{"formula": "BeZnSnSiAs4", "sg": "I-4", "xc": "r2SCAN+D3(BJ)", "remark": "doubtful: it includes the strain energy of another functional's geometry", "mixing energy relative to Be2SnSiAs4 and Zn2SnSiAs4 in the I-4 structure [meV/atom]": 17.89}